| crystal | case | method | remark | E_seg(Ga) vs. slab center, negative means segregation is favored [eV per Ga] |
|---|---|---|---|---|
| a free-standing (101) film of 6 cation layers cut from anatase (I41/amd) TiO2 | 2×1 cell, bare, doped with 2 Ga for Ti and 1 O vacancy per 39 Å² cell, dopants in the outermost cation layer | r2SCAN on r2SCAN+rVV10 geometries | the same calculation in r2SCAN+rVV10 missed its lab check | -0.304 |